Within TASK, an interstitial O atom near the interface of a SiO2 layer on Si(111) (0.7 Å from interface 1 into the Si, q = 0: bonded to 2 Si, q = -2: bonded to 2 Si) (remark: one site in one model; shallow levels aren't counted) is found to have a charge state of lowest formation energy over the whole Si band gap of 0.00 e.